Computed values

Crystal	Space group	System	Method	Remark	Result
amorphous In-Ga-Zn oxide (In:Ga:Zn = 2:1:2)	-	O atom (bonded to 1 In, 2 Ga and 1 Zn; to 2 Ga and 1 Zn without the defect; 2.27 Å from the defect) at interstitial H (charge -1; as H on metal; nearest metals Ga at 1.7 Å, In at 1.9 Å, In at 3.0 Å, Ga at 3.0 Å and In at 3.2 Å)	DFT-r2SCAN	such values missed their lab check; a learned potential made the glass; usually not the lowest form at this charge	¹⁷O NMR quadrupolar coupling parameter C_Q -2.13 MHz; ηQ 0.69
zinc-blende AlP	F-43m	Si on Al's site, charge +1	DFT-r2SCAN	-	Si displacement from the ideal lattice site 0.00 Å